Simulation summary

Task: estimate the r²SCAN on r²SCAN+rVV10 geometries result for a surface Ru atom (bonded to 9 Ru, and to O of the adsorbate; level with the adsorbate-free surface's top heavy atom) beside intact adsorbed BuPO3H2 on clean (0001) surface of ruthenium (coverage 0.63 per nm²).
Answer: Q<sub>Bader</sub> of Ru (ground state) 0.16 e and net Bader charge of the core-ionized ruthenium atom, core-hole charge included -0.13 e

Task: estimate the r2SCAN meta-GGA result for a single interstitial Ru atom in a-CaMgSi<sub>2</sub>O<sub>6</sub> (charge +2, mean over cells' lowest sites) (remark: a learned potential made the glass).
Answer: atoms-in-molecules (AIM) charge on Ru 1.11 e and net spin moment 1 Bohr magnetons